formula & case & method & remark & thermodynamic threshold (T = 0 K) [eV] \\
\hline
gas-phase dissociative ionization e⁻ + SiMe2F(NHSiMe3) → SiMe2F⁺ + NHSiMe3 + 2 e⁻ & - & PBE0-D3(BJ)//ωB97X-D3(BJ) & not checked against measurements & 11.75 \\
the gas-phase dissociative ionization e⁻ + ClOF → ClO + F⁺ + 2 e⁻ & - & CCSD(T)//ωB97X-D3(BJ) & not checked against measurements & 18.87 \\
the gas-phase dissociative electron attachment e⁻ + CFI → CI + F⁻ & - & PBE0-D3(BJ)//ωB97X-D3(BJ) & not checked against measurements & 1.68 \\
gas-phase ion-pair formation e⁻ + SnMe2(OMe)2 → SnMe2(OMe)⁺ + OCH3⁻ + e⁻ & - & r²SCAN-D4//ωB97X-D3(BJ) & not checked against measurements & 8.38 \\
gas-phase dissociative ionization e⁻ + Hf(NMe2)(OH)2 → Hf(NMe2)(OH)⁺ + OH + 2 e⁻ & - & r²SCAN-D4//ωB97X-D3(BJ) & not checked against measurements & 11.51 \\
gas-phase ion-pair formation e⁻ + HfCl4(thf) → HfCl4⁻ + THF⁺ + e⁻ & thf: tetrahydrofuran & r²SCAN-D4//ωB97X-D3(BJ) & not checked against measurements & 8.72 \\
gas-phase dissociative electron attachment e⁻ + LiCp → Li⁻ + Cp & - & PBE0-D3(BJ)//ωB97X-D3(BJ) & not checked against measurements & 3.03 \\
gas-phase dissociative electron attachment e⁻ + Ga(OiPr) → Ga + OiPr⁻ & - & PBE0-D3(BJ)//ωB97X-D3(BJ) & not checked against measurements & 2.36 \\
the gas-phase ion-pair formation e⁻ + InHI2 → InI2⁺ + H⁻ + e⁻ & - & B2GP-PLYP-D3(BJ)//ωB97X-D3(BJ) & not checked against measurements & 9.37 \\
appearance of Br⁺ from gaseous WClBr3 under electron impact (co-products: WClBr2 + 2 e⁻) & - & ωB97M-V//ωB97X-D3(BJ) & not checked against measurements & 14.84 \\
dissociative electron attachment to gas-phase RuF2(CO)2 yielding RuF(CO)2⁻ + F & - & r²SCAN-D4//ωB97X-D3(BJ) & not checked against measurements; a ground state's spin is unsure & 0.93 \\
electron-impact cracking of TiOBr gas to TiO⁺ + Br + 2e⁻ & - & PBE0-D3(BJ)//ωB97X-D3(BJ) & not checked against measurements & 10.89 \\
gas-phase ion-pair formation e⁻ + Ta(NtBu)(NMe2)3 → Ta(NtBu)(NMe2)2⁺ + NMe2⁻ + e⁻ & - & B2GP-PLYP-D3(BJ)//ωB97X-D3(BJ) & not checked against measurements & 9.33 \\
gas-phase dissociative electron attachment e⁻ + SnH2(OMe)2 → SnH2(OMe)⁻ + OCH3 & - & PBE0-D3(BJ)//ωB97X-D3(BJ) & not checked against measurements & 1.00 \\
dissociative electron attachment to gas-phase TaCl4(NC4H8) producing TaCl4⁻ and NC4H8 & ligand: pyrrolidino & r²SCAN-D4//ωB97X-D3(BJ) & not checked against measurements; a ground state's spin is unsure & 1.53 \\
gas-phase dissociative ionization e⁻ + MoO2Cl(NEt2) → MoOCl(NEt2) + O⁺ + 2 e⁻ & - & B2GP-PLYP-D3(BJ)//ωB97X-D3(BJ) & not checked against measurements; a ground state's spin is unsure & 20.54 \\
gas-phase dissociative electron attachment e⁻ + SnCl4(NCMe) → SnCl3(NCMe)⁻ (as loosely held pieces) + Cl & NCMe: acetonitrile & ωB97M-V//ωB97X-D3(BJ) & not checked against measurements & -0.78 \\
gas-phase dissociative ionization e⁻ + SiF2(OEt) → SiF2⁺ + OEt + 2 e⁻ & - & r²SCAN-D4//ωB97X-D3(BJ) & not checked against measurements; a structure keeps a stray imaginary mode & 13.41 \\
gas-phase dissociative electron attachment e⁻ + SnCl2(OMe2) → SnCl(OMe2)⁻ (as loosely held pieces) + Cl & - & ωB97M-V//ωB97X-D3(BJ) & not checked against measurements & 3.13 \\
gas-phase dissociative ionization e⁻ + WO2(NMe2)2 → WO(NMe2)2 + O⁺ + 2 e⁻ & - & ωB97M-V//ωB97X-D3(BJ) & not checked against measurements & 20.81 \\
GeF3 + Br⁻ channel of DEA to gaseous GeF3Br & - & r²SCAN-D4//ωB97X-D3(BJ) & not checked against measurements & 0.04 \\
appearance of H⁺ from gaseous RhH(CO)4 under electron impact (co-products: Rh(CO)4 + 2 e⁻) & - & PBE0-D3(BJ)//ωB97X-D3(BJ) & not checked against measurements & 16.36 \\
gas-phase dissociative electron attachment e⁻ + Se(OH)(OiPr) → Se(OH) + OiPr⁻ & - & r²SCAN-D4//ωB97X-D3(BJ) & not checked against measurements & 0.69 \\
gas-phase reaction of In(SH) with a free electron to produce In and the SH⁻ anion & - & B2GP-PLYP-D3(BJ)//ωB97X-D3(BJ) & not checked against measurements & 1.06 \\
gas-phase ion-pair formation e⁻ + Zn(OtBu)2 → Zn(OtBu)⁻ + OtBu⁺ (rearranged) + e⁻ & - & ωB97M-V//ωB97X-D3(BJ) & not checked against measurements & 7.82 \\
SnH2(CF3) + H⁻ channel of DEA to gaseous SnH3(CF3) & - & B2GP-PLYP-D3(BJ)//ωB97X-D3(BJ) & not checked against measurements & 2.64 \\
the gas-phase dissociative ionization e⁻ + P(OMe)3 → P(OMe)2 + OCH3⁺ (rearranged) + 2 e⁻ & - & ωB97M-V//ωB97X-D3(BJ) & not checked against measurements & 11.12 \\
gas-phase dissociative ionization e⁻ + MgCl(OiPr) → MgCl⁺ + OiPr + 2 e⁻ & - & PBE0-D3(BJ)//ωB97X-D3(BJ) & not checked against measurements & 11.65 \\
gas-phase dissociative ionization e⁻ + SiH2(NEt2) → SiH2⁺ + NEt2 + 2 e⁻ & - & PBE0-D3(BJ)//ωB97X-D3(BJ) & not checked against measurements & 11.95 \\
electron-impact cracking of GaFCl2 gas to GaCl2⁺ + F + 2e⁻ & - & r²SCAN-D4//ωB97X-D3(BJ) & not checked against measurements & 13.37 \\
gas-phase dissociative electron attachment e⁻ + Ir(acac)(C2H4) → Ir(acac)⁻ + C2H4 & acac: acetylacetonato & B2GP-PLYP-D3(BJ)//ωB97X-D3(BJ) & not checked against measurements; a ground state's spin is unsure & 1.95 \\
gas-phase dissociative ionization e⁻ + dmbd → CH3C(CH2)C(CH2)2⁺ + H + 2 e⁻ & parent molecule: 2,3-dimethyl-1,3-butadiene & B2GP-PLYP-D3(BJ)//ωB97X-D3(BJ) & this method's mean absolute error is over its lab check's limit & 11.45 \\